Compound & Symmetry & Theory & Net moment [μB/atom] \\
\hline
As7 Li1 Rb2 & Cm & HSEsol & 0.0 \\